crystal, space group, system, method, remark, surface energy γ [J m⁻²], experiment
Cd1 Mg2 O4 Zn1(110) surface, P4mm, film thickness 11.1 Å, MACE-MPA-0 (machine-learned potential), -, 0.50, -
Ir2P, Fm-3m, "(111) surface, 12.9 Å film", DFT (r2SCAN), doubtful: it includes the strain energy of another functional's geometry, 2.06, -
In3Ga2PAs4, R3m, "(11-20) surface, 8.4 Å film", PET-OMat-S (machine-learned potential), -, 0.47, -
As1 P1 Si1 Zn1(11-20) surface, R3m, film thickness 7.8 Å, SevenNet-l3i5 (machine-learned potential), -, 0.36, -
Hf1 O4 Zr1(010) surface, Pc, film thickness 10.1 Å, DFT (PBEsol), doubtful: it includes the strain energy of another functional's geometry, 1.91, -
Ga5 Mo2(100) surface, P4/mbm, film thickness 13.7 Å, PET-MAD-S 1.6 (machine-learned potential), -, 1.65, -
4H-Ag(0001) surface, P6₃/mmc, film thickness 11.9 Å, SevenNet-0 (machine-learned potential), -, 0.72, Ag (Fm-3m): mean surface energy 1.086 J/m²
AlSb, F-43m, "(110) surface, 13.2 Å film", DFT (PBE), -, 0.55, -
HfW, Cmmm, "(100) surface, 8.3 Å film", DFT (r2SCAN), doubtful: it includes the strain energy of another functional's geometry, 2.36, -
rhombohedral GeTe(11-20) surface, -, film thickness 16.9 Å, DFT-LDA, doubtful: it includes the strain energy of another functional's geometry, 0.49, -
C54 TiGe₂(100) surface, -, film thickness 3.8 Å, PW91, doubtful: it includes the strain energy of another functional's geometry, 1.33, -
Nb1 Pt2(110) surface, Immm, film thickness 9.1 Å, DFT-LDA, doubtful: it includes the strain energy of another functional's geometry, 2.46, -
TiS, P63/mmc, "(10-10) surface, 8.5 Å film", DFT (PBE), -, 1.08, -
Li2 Na2 Se1 Te1(11-20) surface, R3m, film thickness 9.4 Å, DFT (PBE), doubtful: it includes the strain energy of another functional's geometry, 0.26, -
Co1 P1 W1(010) surface, Pnma, film thickness 5.6 Å, PET-OMat-S (machine-learned potential), -, 2.33, -
B2 NiAl, Pm-3m, "(110) surface, 16.4 Å film", MEAM (force field), -, 1.65, -
chalcopyrite CuAlS₂(110) surface, I-42d, film thickness 3.8 Å, PET-OMAD-S+D3(BJ) (machine-learned potential), -, 0.73, -
CsLaNF, R3m, "(11-20) surface, 7.7 Å film", PET-MAD-S 1.6+D3(BJ) (machine-learned potential), -, 0.76, -
Cs1 F6 K1 Si1(110) surface, F-43m, film thickness 6.1 Å, DFT-LDA, doubtful: it includes the strain energy of another functional's geometry, 0.20, -
Mg3 O5 Zn2(010) surface, Immm, film thickness 6.4 Å, PBEsol+U, doubtful: it includes the strain energy of another functional's geometry, 1.08, -
In1 Lu2 Pd2(100) surface, P4/mbm, film thickness 11.3 Å, optB86b-vdW, doubtful: it includes the strain energy of another functional's geometry, 1.51, -
FeCoNi, Imm2, "(100) surface, 4.9 Å film", PET-OMat-S (machine-learned potential), -, 2.38, -
Sb4 Se1 Te5(010) surface, C2/m, film thickness 4.2 Å, DFT (r2SCAN), doubtful: it includes the strain energy of another functional's geometry, 0.15, -
C1 In2 O1(11-20) surface, P-6m2, film thickness 5.8 Å, DFT-LDA, doubtful: it includes the strain energy of another functional's geometry, 1.04, -
Ru2Pt, Immm, "(001) surface, 16.5 Å film", DFT-LDA, doubtful: it includes the strain energy of another functional's geometry, 3.87, -
Cd1 Ge1 N2(11-20) surface, P3m1, film thickness 4.9 Å, PET-OMAD-S (machine-learned potential), -, 0.89, -
Al1 Ga1 N2(11-20) surface, P3m1, film thickness 6.3 Å, PET-OMat-S (machine-learned potential), -, 1.93, -
Ni(111) surface, -, film thickness 16.3 Å, DFT-LDA, doubtful: it includes the strain energy of another functional's geometry, 2.45, "Ni (fcc, Fm-3m): mean surface energy 1.8 J/m²"
tetragonal rutile SnO₂(001) surface, -, film thickness 4.8 Å, PET-OMat-S+D3(BJ) (machine-learned potential), -, 2.20, -
Cd1 Pb3 S4(11-20) surface, R-3m, film thickness 10.2 Å, PET-OMat-S (machine-learned potential), -, 0.32, -
Ir1 Pt4(001) surface, I4/m, film thickness 3.9 Å, DFT (PBE), -, 1.97, -
Hf1 N3 Nb1 Zr1(11-20) surface, P3m1, film thickness 8.0 Å, MACE-MPA-0 (machine-learned potential), -, 2.17, -